Calculations on a neutral missing P atom (V_P) in NbCrP (#62) (phosphorus chemical potential at its upper limit) with DFT-r2SCAN yield a formation energy of 4.32 eV.
With r²SCAN+rVV10, we obtain for a neutral missing As atom (V_As) in Cd₂Sn₂SbAs₃ (#5) (Wyck. 2b, frac. coords. 0 0.24 0.5, As-rich environment) a formation energy of 1.64 eV.
With r²SCAN+rVV10, we obtain for a neutral missing Pb atom (V_Pb) in PbSe (#63) (lead chemical potential at its upper limit) a formation energy of 2.47 eV.
With DFT-r2SCAN, we obtain for a neutral missing Co atom (V_Co) in CoRu₃ (#187) (cobalt chemical potential at its upper limit) a formation energy of 1.90 eV.